Simulation summary

Compound & Symmetry & System & Theory & Density of states within about 0.2 eV of the Fermi energy [states/eV per atom] \\
\hline
HfMoSi$_{4}$ & P4/mmm, #123 & (110) slab, 4.5 Å film & TM & 0.625 \\
Pt$_{3}$Cu & R$\bar{3}$m, #166 & (11$\bar{2}$0) slab, 4.1 Å film & AM05 & 2.006 \\